{"compound": "Pb2Sn7Te10", "space_group": "P4/mmm", "method": "r2SCAN+rVV10", "heat of formation [eV/atom]": -0.25}
{"compound": "RaNiC2", "space_group": "I-4m2", "system": "no spin", "method": "r2SCAN+rVV10", "heat of formation [eV/atom]": -0.01}
{"compound": "Li3CuTa8O22", "space_group": "R3", "method": "r2SCANh", "heat of formation [eV/atom]": -2.89}
{"compound": "KGd3O2NI3", "space_group": "Fmmm", "method": "HSEsol", "heat of formation [eV/atom]": -2.38}
{"compound": "gallium nitride (GaN)", "space_group": "P63/mmc", "method": "r²SCAN", "heat of formation [eV/atom]": -0.41, "measured": "GaN (P63mc): formation enthalpy -160 kJ/mol"}
{"compound": "Na3Dy4Cu24NiO32", "space_group": "R-3", "method": "r2SCAN+U", "heat of formation [eV/atom]": -1.34}
{"compound": "Mn-Ir-Pd compound Mn3Ir3Pd2", "space_group": "P4mm", "method": "r²SCAN", "heat of formation [eV/atom]": -0.36}
{"compound": "zinc palladium oxide (Zn2PdO4)", "space_group": "P4122", "method": "r²SCAN", "heat of formation [eV/atom]": -1.18}
{"compound": "MgAl2GeO6", "space_group": "Imma", "method": "HSE", "heat of formation [eV/atom]": -2.62}
{"compound": "Ni3GeTe2", "space_group": "R3m", "system": "no spin", "method": "r²SCAN", "heat of formation [eV/atom]": -0.25}
{"compound": "lutetium indium fluoride (LuInF6)", "space_group": "R-3", "method": "r²SCAN", "heat of formation [eV/atom]": -3.56}
{"compound": "fcc La", "space_group": "Fm-3m", "method": "GGA-PBEsol", "heat of formation [eV/atom]": 0.00}